We ran r²SCAN with semicore states on an O atom (bonded to 1 Ga and 2 Zn at 1.83 to 1.93 Å) in a-In–Ga–Zn–O with cation ratio In:Ga:Zn = 1:1:4 (defect-free, quenched sample 6) (remark: such values missed their lab check; a learned potential made the glass) and found that its nuclear quadrupole coupling constant C_Q of ¹⁷O is 3.54 MHz.